{"formula": "Co3Sr8N8", "sg": "C2/m, monoclinic", "xc": "r2SCAN", "volume per atom [Å³/atom]": 18.8}
{"formula": "NiIrSe4", "sg": "P2/m", "xc": "r2SCAN+rVV10", "unscreened free-carrier plasma energy ħω_p [eV]": 3.20, "lowest principal unscreened plasma frequency [eV]": 2.07, "lowest bulk plasmon energy [eV]": 21.72, "localised surface plasmon Q factor (−ε1/ε2) for 633 nm light": 0.17, "absorptance averaged over the solar spectrum in the opaque limit [%]": 45, "daylight transmission at 10 nm thickness [%]": 28}